{"formula": "the reaction Ir(CH2CHCH2)3(g) + 21 N2O(g) → Ir(s) + 9 CO2(g) + 9/2 H2(g) + 21 N2(g) + 3 H2O(g)", "xc": "RPBE//rev-vdW-DF2", "remark": "this method missed its lab check, putting depositions too far uphill", "ΔEel for the reaction [eV]": -51.45, "Gibbs free energy change at 200 °C for gaseous reactants and products each at 1 bar [eV]": -63.67, "Gibbs free energy change at 300 °C for gaseous reactants and products each at 1 bar [eV]": -65.86, "Gibbs free energy change at 400 °C for gaseous reactants and products each at 1 bar [eV]": -68.10}
{"formula": "reaction Mo(N(CH3)2)4(g) → Mo(s) + 4 CH3NCH2(g) + 2 H2(g)", "xc": "rev-vdW-DF2", "remark": "this method missed its lab check, putting depositions too far uphill", "ΔEel for the reaction [eV]": 3.22, "Gibbs free energy change at 200 °C for gaseous reactants and products each at 1 bar [eV]": -0.96, "Gibbs free energy change at 300 °C for gaseous reactants and products each at 1 bar [eV]": -1.69, "Gibbs free energy change at 400 °C for gaseous reactants and products each at 1 bar [eV]": -2.42}